First-principles data

PbBrI (P3m1), two-dimensional crystal, 2-layer slab
functional: WC
remark: doubtful
ionization potential (IP): 6.60 eV

Ni₃TeO₆ (R3), tantalum dopant on a tellurium site, 1 out of 4
functional: GGA-PBEsol
remark: doubtful: the moment doesn't fit the electron count, so bands are partly filled on this k-mesh
net spin magnetic moment per cell: 8.819 μ_B
largest local spin magnetic moment μ_spin: 1.471 μ_B

GaAl₃As₃Sb (Cm), (010) surface, slab thickness = 10.2 Å
functional: GGA-PBEsol
calculated bandgap energy: 0.57 eV

Na₂SnWO₆ (R3̄), molybdenum dopant on a tungsten site, 1 out of 4
functional: GGA-PBEsol
cell length a: 5.487 angstrom
c-axis length: 13.53 angstrom
average of the 6 shortest interatomic distances from the doping site: 1.909 angstrom
volume change per atom: -0.127 %

CaPd2Si2 (I4/mmm), neutral Si vacancy, 25-atom cell, from the pure elements
functional: GGA-PBEsol
formation energy E_f: 2.11 eV

Ir3Pd (Pm-3m)
functional: MACE-MPA-0 (machine-learned potential)
Hill shear modulus: 156.3 GPa
Hill Young's modulus E_H: 404.6 GPa
Γ-point frequency of the computational cell's topmost phonon branch: 187.8 1/cm
alloy formation energy referenced to the Fm3̄m phases of palladium and iridium: 158.8 meV atom⁻¹
isotropic Poisson ratio (VRH): 0.294
speed of sound (longitudinal, polycrystalline): 5.238 km/s

Al₂TeSe, chlorine dopant on a selenium site in a sheet, 1 out of 9
functional: MACE-MPA-0+D3(BJ) (machine-learned potential)
energy of substitution: -0.09 eV

Mg₃CTe (Pm3̄m), neutral carbon vacancy, cell size N_atoms = 35
functional: GGA-PBEsol
remark: doubtful
calculated largest gap near E_F: 0.722 eV

TiSnGe₄O₁₂ (C2)
functional: revTPSS
effective mass of electrons: 0.49 m_e

zinc-blende GaSb, (110) surface, slab thickness = 6.5 Å
functional: HSE
E_vac − E_CBM: 4.55 eV
experiment: electron affinity 4.06 eV (single crystal, (110) face, photoelectric threshold minus gap)

TaSnS₂ (P6₃/mmc), neutral oxygen interstitial, cell size N_atoms = 32
functional: GGA-PBE
remark: doubtful: the k-mesh, or the interpolation on it, may be too coarse
density of states within about 0.4 eV of the Fermi energy: 0.302 states/eV per atom

TaNbC2 (P-6m2)
functional: r²SCAN
density of states within about 0.2 eV of the Fermi energy: 0.407 states/eV per atom
mean carrier speed at the Fermi energy: 6.576 10⁵ m/s